[DFT (r2SCAN)] Y₂AlCoIr₂ [No. 12]: mean bond length at the Co site for 12-fold coordination = 2.865 Å, mean bond length at the Ir site for 12-fold coordination = 2.866 Å
[DFT (r2SCAN)] Co₂Ni₃ [No. 12]: mean bond length at the Co site for 12-fold coordination = 2.467 Å
[DFT (r2SCAN)] Ru3Co4Rh [Pmm2]: mean bond length at the Co site for 12-fold coordination = 2.583 Å
[DFT-PBEsol] CoRh₃Ni₄Cu₆ [No. 6]: mean bond length at the Co site for 12-fold coordination = 2.539 Å, mean bond length at the Rh site for 12-fold coordination = 2.565 Å
[DFT (r2SCAN)] MnPt4CoNi3 [Imm2]: mean bond length at the Co site for 12-fold coordination = 2.631 Å
[DFT-PBEsol] V₈Co₃Pd₉ [No. 8] (remark: doubtful): mean bond length at the Co site for 12-fold coordination = 2.604 Å, mean bond length at the Pd site for 12-fold coordination = 2.668 Å
[DFT-PBEsol] NiCo₃Ru [No. 63]: mean bond length at the Co site for 12-fold coordination = 2.490 Å
[DFT-PBEsol] Cu₅Co₃Ni₆ [No. 8]: mean bond length at the Co site for 12-fold coordination = 2.463 Å